r2SCAN predicts that C at the Σ9 (111)/(-1-15)[1-10] asymmetric tilt grain boundary in fcc Cu (most stable site, one solute atom per 1.00 nm²) has a minimum C-Cu distance from the solute of 1.98 Å, a Bader charge of solute C of -1.04 e and a carbon solute atomic volume from Voronoi analysis of 7.3 Å3.